Simulation summary

## B dopant occupying void site 2, surrounded by 1 Ti and 2 Si atoms, in the film of amorphous-Ti0.50Si0.50-on-Si contact sample 4
a tunnelling model on HSE06 with spin–orbit coupling results
log10 of the specific contact resistivity in Ω·cm²: -8.47